Calculated properties

According to r2SCAN+rVV10, Bi2Sn5Te6Se2 in P-3m1, no. 164 has a density of 6.83 g/cm³, an energy above competing phases of 33 meV/atom and a cohesive energy of 3.16 eV/atom.